First-principles data

| Formula | System | Functional | Remark | Magnetic moment of the Co solute [μB] |
|---|---|---|---|---|
| Co-substituted Σ5 (310)[001] STGB (Ni site) of CsCl-type NiAl | number of solute atoms per unit GB area = 1.29 nm⁻² | GGA-PBEsol | the solute's site lies off the boundary plane; the functionals differ on the solute's moment | 0.00 |
| Co at the symmetric (10-13)[1-210] tilt GB in Ru (hcp) | replacing Ru, 2.25 solute atoms per nm² | GGA-PBEsol | the functionals differ on the solute's moment | 0.00 |
| Σ3 (111) symmetric tilt grain boundary about the [1-10] axis in CsCl-type RuAl, with Co substituting for Al | number of solute atoms per unit GB area = 3.24 nm⁻² | r²SCAN | the functionals differ on the solute's moment | 2.11 |
| Co at the Σ9 (221)[1-10] symmetric tilt grain boundary in fcc Cu | substituting for Cu, 2.61 solute atoms per nm² | LDA | the solute's site lies off the boundary plane | 0.83 |
| Co-decorated Σ5 (210)[001] symmetric tilt GB in face-centred cubic Rh | replacing Rh, 6.19 solute atoms per nm² | GGA-PBEsol | - | 1.64 |